Relaxed structures from a DFT study of Cl on C's site next to Ti on Si's site in SiC (P63mc); 4H polytype, on the quasi-cubic site of C and the quasi-cubic site of Si

They can include metastable forms, forms that only their symmetry keeps from distorting, and reference structures, such as a clean host or a free molecule. Many lattices were held, and may come from another functional. Learned potentials proposed many of the starting structures, and made any amorphous part.

A supercell with the defect (79 C, 1 Cl, 79 Si and 1 Ti atoms, charge +1, net moment 2 μB), relaxed in HSE06:
160
Lattice="-6.1558 10.6622 0 7.6948 -2.6655 -10.0772 -12.3116 -5.3311 0" pbc="T T T"
Si -3.08 -0.005 -10.076
Cl -10.798 2.683 -8.328
C -6.178 -5.304 -8.197
C -3.058 -5.306 -8.196
C -7.692 -2.663 -8.187
C -4.616 -2.666 -8.193
C 1.518 -2.657 -8.185
C 4.574 -2.661 -8.2
C -1.534 -2.649 -8.184
C -9.239 -0.054 -8.217
C -6.134 -0.008 -8.204
C -3.068 -0.003 -8.183
C 0.002 0.005 -8.184
C 3.075 0.001 -8.183
C -1.535 2.649 -8.186
C -7.637 2.7 -8.213
C -4.594 2.66 -8.188
C 1.537 2.665 -8.182
C -6.155 5.335 -8.186
C -3.086 5.329 -8.193
C -0.015 5.306 -8.201
Si -0.008 -3.554 -7.556
Si -6.171 -3.517 -7.555
Si -3.066 -3.516 -7.559
Si -4.61 -0.889 -7.568
Si 4.602 -0.881 -7.551
Si -6.128 1.762 -7.551
Si -3.074 1.77 -7.556
Si 3.079 1.784 -7.557
Si -7.681 4.446 -7.551
Si -4.623 4.433 -7.559
Si -1.567 4.409 -7.564
Si 1.542 4.434 -7.556
Si -3.129 7.101 -7.561
Si -4.619 -5.912 -7.475
Si -7.674 -0.888 -7.55
Si -1.53 -0.876 -7.546
Si 1.529 -0.881 -7.549
Si 0.005 1.77 -7.548
Si -0.268 6.96 -7.479
Si -8.73 1.49 -7.381
C -7.691 -6.222 -5.667
C -9.233 -3.553 -5.664
C -6.159 -3.553 -5.661
C -3.084 -3.552 -5.669
C -10.772 -0.88 -5.666
C -7.695 -0.897 -5.654
C -4.624 -0.893 -5.673
C -12.328 1.771 -5.666
C -6.145 1.78 -5.654
C -3.078 1.776 -5.662
C -7.695 4.441 -5.658
C -4.618 4.442 -5.663
C -1.543 4.444 -5.674
C -10.774 4.457 -5.663
C -6.161 7.107 -5.664
C -3.081 7.106 -5.673
C -1.535 -0.882 -5.641
C 1.531 -0.884 -5.643
C -9.215 1.77 -5.632
C 0.001 1.772 -5.643
Si -3.092 -0.002 -5.052
Si -10.768 2.664 -5.059
Si -1.543 2.671 -5.051
Si -6.171 -5.318 -5.023
Si -10.768 -2.659 -5.048
Si -7.697 -2.667 -5.029
Si -4.621 -2.661 -5.038
Si -1.544 -2.667 -5.046
Si -9.227 -0.019 -5.01
Si -6.158 0 -5.039
Si 0 0.003 -4.992
Si 3.082 0.003 -5.048
Si -7.668 2.674 -5.007
Si -4.609 2.668 -5.031
Si -9.214 5.343 -5.025
Si -6.151 5.333 -5.036
Si -3.082 5.33 -5.042
Si -0.001 5.311 -5.028
Si -4.617 7.992 -5.048
Si -1.56 8.006 -5.026
C -9.204 -5.339 -3.174
C -4.622 -2.667 -3.151
C -10.765 -2.638 -3.17
C -12.313 0.001 -3.151
C -3.111 -0.007 -3.173
C -10.775 2.664 -3.172
C -1.546 2.692 -3.173
C -12.303 5.33 -3.15
C -3.076 5.333 -3.159
C -7.716 7.978 -3.17
C -4.598 7.98 -3.176
C -7.695 -2.668 -3.141
C -9.234 0.003 -3.137
C -6.166 -0.001 -3.15
C -13.848 2.665 -3.15
C -7.689 2.671 -3.133
C -4.617 2.669 -3.141
C -9.236 5.325 -3.149
C -6.155 5.331 -3.147
C 0.004 -0.001 -3.033
Si -1.635 0.941 -2.559
Si -10.678 -4.39 -2.537
Si -7.678 -4.442 -2.512
Si -12.31 -1.777 -2.527
Si -9.225 -1.766 -2.507
Si -6.158 -1.775 -2.516
Si -3.083 -1.779 -2.529
Si -13.853 0.887 -2.521
Si -10.774 0.89 -2.52
Si -7.695 0.893 -2.512
Si -4.639 0.891 -2.517
Si -15.388 3.555 -2.523
Si -12.307 3.554 -2.521
Si -9.235 3.55 -2.519
Si -6.151 3.56 -2.507
Si -3.085 3.569 -2.517
Si -10.767 6.221 -2.517
Si -7.698 6.207 -2.515
Si -4.61 6.212 -2.52
Si -6.156 8.784 -2.539
C -10.568 -4.334 -0.697
Ti -0.056 0.039 -0.657
C -1.76 1.011 -0.693
C -6.153 8.673 -0.698
C -12.308 -1.779 -0.63
C -6.155 -1.773 -0.62
C -9.212 -1.737 -0.615
C -13.849 0.888 -0.629
C -10.777 0.891 -0.626
C -7.704 0.902 -0.62
C -4.668 0.889 -0.621
C -9.241 3.541 -0.625
C -15.384 3.555 -0.627
C -12.302 3.553 -0.629
C -6.158 3.558 -0.615
C -3.096 3.587 -0.622
C -13.798 6.219 -0.624
C -10.757 6.217 -0.624
C -7.713 6.185 -0.622
C -4.601 6.195 -0.628
C -9.235 8.884 -0.632
Si -7.69 -2.667 -0.003
Si -10.739 -2.643 -0.025
Si -15.389 0.008 0
Si -12.314 0.003 -0.009
Si -9.232 0.021 -0.001
Si -6.185 0.002 -0.001
Si -3.14 0.001 -0.026
Si -13.841 2.663 -0.011
Si -7.696 2.671 0
Si -4.625 2.668 -0.002
Si -1.566 2.708 -0.022
Si -15.343 5.346 -0.02
Si -12.286 5.327 0
Si -9.237 5.31 -0.003
Si -6.153 5.331 -0.001
Si -10.777 7.992 -0.009
Si -7.702 7.96 -0.03
Si -4.61 7.964 -0.021

A supercell with the defect (79 C, 1 Cl, 79 Si and 1 Ti atoms, charge +1), relaxed in HSE06:
160
Lattice="-6.1558 10.6622 0 7.6948 -2.6655 -10.0772 -12.3116 -5.3311 0" pbc="T T T"
Si -3.079 -0.005 -10.076
Cl -10.797 2.682 -8.327
C -6.177 -5.304 -8.197
C -3.057 -5.306 -8.196
C -7.691 -2.663 -8.187
C -4.615 -2.666 -8.193
C 1.519 -2.657 -8.185
C 4.575 -2.661 -8.2
C -1.533 -2.649 -8.184
C -9.238 -0.054 -8.217
C -6.133 -0.008 -8.204
C -3.067 -0.003 -8.183
C 0.003 0.005 -8.184
C 3.076 0.001 -8.183
C -1.534 2.649 -8.186
C -7.636 2.7 -8.213
C -4.593 2.66 -8.188
C 1.538 2.665 -8.182
C -6.153 5.335 -8.186
C -3.085 5.329 -8.193
C -0.014 5.306 -8.201
Si -0.007 -3.554 -7.556
Si -6.17 -3.517 -7.555
Si -3.065 -3.516 -7.559
Si -7.672 -0.888 -7.55
Si -4.609 -0.889 -7.568
Si 4.603 -0.881 -7.551
Si -6.127 1.762 -7.551
Si -3.073 1.769 -7.556
Si 3.08 1.784 -7.558
Si -7.68 4.446 -7.551
Si -4.621 4.433 -7.559
Si -1.566 4.409 -7.564
Si 1.543 4.434 -7.556
Si -3.129 7.101 -7.562
Si -4.618 -5.912 -7.476
Si -1.529 -0.876 -7.546
Si 1.53 -0.881 -7.549
Si 0.006 1.77 -7.548
Si -0.267 6.96 -7.479
Si -8.727 1.489 -7.38
C -7.69 -6.222 -5.667
C -9.232 -3.553 -5.664
C -6.158 -3.553 -5.661
C -3.083 -3.552 -5.669
C -10.771 -0.88 -5.666
C -7.694 -0.897 -5.655
C -4.623 -0.893 -5.674
C -12.327 1.771 -5.666
C -6.143 1.78 -5.654
C -3.077 1.776 -5.663
C -7.694 4.441 -5.658
C -4.617 4.442 -5.663
C -1.542 4.444 -5.674
C -10.773 4.457 -5.663
C -6.16 7.107 -5.664
C -3.08 7.107 -5.673
C -1.534 -0.882 -5.641
C 1.532 -0.884 -5.643
C -9.214 1.77 -5.632
C 0.002 1.772 -5.643
Si -3.091 -0.002 -5.052
Si -10.767 2.664 -5.059
Si -1.542 2.671 -5.051
Si -6.17 -5.318 -5.024
Si -10.767 -2.659 -5.048
Si -7.696 -2.667 -5.029
Si -4.62 -2.66 -5.038
Si -1.543 -2.667 -5.046
Si -9.226 -0.019 -5.01
Si -6.157 0 -5.039
Si 0.001 0.003 -4.992
Si 3.083 0.003 -5.048
Si -7.667 2.674 -5.007
Si -4.608 2.668 -5.031
Si -9.213 5.343 -5.025
Si -6.15 5.333 -5.036
Si -3.081 5.33 -5.043
Si 0 5.311 -5.028
Si -4.616 7.992 -5.048
Si -1.559 8.006 -5.026
C -9.203 -5.339 -3.174
C -4.62 -2.667 -3.151
C -10.764 -2.638 -3.17
C -12.312 0.001 -3.151
C -3.109 -0.007 -3.173
C -10.774 2.664 -3.173
C -1.545 2.692 -3.173
C -12.301 5.33 -3.15
C -3.075 5.334 -3.159
C -7.715 7.978 -3.17
C -4.597 7.98 -3.176
C -7.694 -2.668 -3.141
C -9.233 0.003 -3.137
C -6.165 -0.001 -3.15
C -13.847 2.665 -3.15
C -7.688 2.671 -3.133
C -4.616 2.669 -3.141
C -9.235 5.325 -3.149
C -6.154 5.331 -3.147
C 0.005 -0.001 -3.032
Si -1.634 0.941 -2.559
Si -10.677 -4.39 -2.536
Si -7.676 -4.442 -2.513
Si -12.308 -1.777 -2.527
Si -9.223 -1.766 -2.507
Si -6.157 -1.775 -2.516
Si -3.082 -1.779 -2.529
Si -13.852 0.887 -2.521
Si -10.773 0.89 -2.52
Si -7.694 0.893 -2.512
Si -4.638 0.891 -2.518
Si -15.387 3.555 -2.523
Si -12.306 3.554 -2.522
Si -9.234 3.55 -2.519
Si -6.15 3.56 -2.507
Si -3.084 3.569 -2.517
Si -10.766 6.221 -2.517
Si -7.697 6.207 -2.515
Si -4.609 6.212 -2.52
Si -6.155 8.784 -2.539
C -10.567 -4.334 -0.697
Ti -0.055 0.037 -0.656
C -1.759 1.011 -0.693
C -6.152 8.672 -0.698
C -12.307 -1.778 -0.63
C -6.154 -1.773 -0.621
C -9.211 -1.737 -0.615
C -13.848 0.888 -0.63
C -10.776 0.891 -0.626
C -7.703 0.902 -0.621
C -4.667 0.889 -0.621
C -9.24 3.541 -0.626
C -15.383 3.555 -0.627
C -12.301 3.553 -0.629
C -6.157 3.558 -0.615
C -3.095 3.587 -0.622
C -13.797 6.219 -0.624
C -10.756 6.217 -0.624
C -7.712 6.184 -0.622
C -4.6 6.195 -0.628
C -9.233 8.884 -0.632
Si -7.689 -2.667 -0.003
Si -10.738 -2.643 -0.025
Si -15.388 0.008 0
Si -12.313 0.003 -0.009
Si -9.231 0.022 -0.001
Si -6.184 0.002 -0.002
Si -3.138 0.001 -0.026
Si -13.84 2.663 -0.011
Si -7.695 2.671 0
Si -4.624 2.669 -0.002
Si -1.565 2.708 -0.022
Si -15.342 5.346 -0.02
Si -12.285 5.327 0
Si -9.237 5.31 -0.003
Si -6.152 5.331 -0.001
Si -10.776 7.992 -0.009
Si -7.702 7.959 -0.03
Si -4.609 7.964 -0.021
